DFT results

crystal	symmetry	system	theory	remark	result
Li2HgSiS2Se2	C2	-	PBEsol+D3(BJ)	-	calculated band-gap energy 1.44 eV
BaAg2SiS3Se	P1	-	rev-vdW-DF2	doubtful: it includes the strain energy of another functional's geometry	formation energy from the elements -0.96 eV per atom
TaNbTi₂C₂	P3m1	fixed TaNbMo₂C₂ cell	hybrid DFT (HSE06)	-	calculated band-gap energy 0.00 eV
CoRhSi₄	P4/mmm	-	hybrid DFT (HSE06)	doubtful: it includes the strain energy of another functional's geometry	formation energy referenced to the Fm-3m phases of CoSi₂ and RhSi₂ -15.88 meV/atom